Calculated properties

Task: estimate the HSE06-D3(BJ)//r2SCAN+rVV10 result for the reaction O-H* + SnCl4 → O-SnCl3* + HCl on SiOCH model surface of methylated a-SiO2 (2.8 Si-CH3/nm², 1.4 OH/nm²) (1.45 nm² of surface per supercell) (remark: r2SCAN+rVV10 missed its lab check on barriers; one patch of a glass that a learned potential made; the slab may have a lower form).
Answer: activation barrier from the adsorbed state 0.84 eV and TS energy relative to separated reactants 0.17 eV

Task: estimate the r2SCAN+rVV10 result for the etch step (*Si)2(*SiI)SiI + I(g) → (*Si)2SiI2 + *SiI• (I• breaking the Si-Si dimer bond) on Si(100)-(2×1), with one I on each dimer atom (1.18 nm² cell) (remark: this method missed its lab check on barriers; a higher saddle may lie on the way; includes the strain of a crowded layer; semilocal DFT tends to lower or remove radicals' barriers; the saddle may be that of another motion).
Answer: activation energy from the adsorbed state 1.62 eV

Q: What does r2SCAN+rVV10 give for the reaction H(g) + Cl* → HCl(g) (abstraction by a radical) at a surface Ge atom next to Ge on Cl-terminated Si(001)-(2×1) (slab model with a 2.36 nm² lateral cell) (remark: this method missed its lab check on barriers)?
A: The activation energy from the adsorbed state is 0.07 eV, the transition state energy with respect to the isolated reactants is 0.00 eV, the reverse activation barrier measured from the adsorbed final state is 1.17 eV and the energetic span δE, max(E_j − E_i) with state j after state i, desorption included is 0.27 eV.